Calculated properties

SiGe [Imm2], -0.8% uniaxial strain along [100] by Tersoff (force field) => volume per atom 21 Å³ per atom
GaAl5Sb3As3 [Pm, no. 6], uniaxially strained by +1% along [001] by PET-MAD-S 1.6+D3(BJ) (machine-learned potential) => strain energy Es 0.839 meV atom⁻¹, tension-positive uniaxial stress 1.055 GPa